According to r2SCAN+rVV10, orthorhombic scandium tungstate has a bulk modulus B of 28 GPa.
At the r2SCAN with independent particles and HSE06's gap level, tetragonal Ca7O48Ta16Te (I-42m, No. 121) (gap: HSE06, wavelength: 589, thickness: 500) shows an α at λ = 589 nm of 0.92 per μm, a theoretical maximum solar cell efficiency for a film 500 nm thick of 10.7 % and an independent-particle electronic dielectric constant of 4.74.
According to DFT-r2SCAN, orthorhombic lithium gallium telluride (LiGaTe2) (Pna2_1, No. 33) has a formation enthalpy of -0.74 eV atom⁻¹.
At the DFT-r2SCAN level, tetragonal NbRe4Ta3W2 (I4/mmm, No. 139) shows a magnetic moment of 0.00 Bohr magnetons per atom.